Computed values

| Crystal | Case | Method | Remark | Total electron-impact ionization cross section at 500 eV [Å²] | Total electron-impact ionization cross section at 1000 eV [Å²] |
|---|---|---|---|---|---|
| gaseous CHF3 | name: trifluoromethane | binary-encounter-Bethe (BEB) theory on G0W0 levels//ωB97X-D3(BJ) | not checked against measurements | 3.33 | 2.13 |